DFT results

crystal & system & theory & remark & Hf-177 isotropic HFCC [MHz] & ¹⁷⁷Hf dipolar HFC A$_{dip}$ (A∥ = A$_{iso}$ + 2A_dip) [MHz] \\
\hline
baddeleyite-type HfO$_2$ & barium atom occupying a hafnium lattice site adjacent to hydrogen at an interstitial site (Ba$_{Hf}$–H$_{i}$), charge 0, spin 1/2, about C1 symmetry, nucleus: Hf with 7 O at 2.00 to 2.77 Å, 2.77 Å from the atom with the most spin & r²SCAN on HSE06 geometries & this charge is never the stable one; the isotropic part lacks core polarization & -14.1 & 0.29 \\